Calculated properties

When the V_{Ge}^0 defect in TiPdGe (space group P-62m) (1a site (0, 0, 0), Ge-rich conditions) is calculated with r2SCAN, the formation energy is 1.3 eV.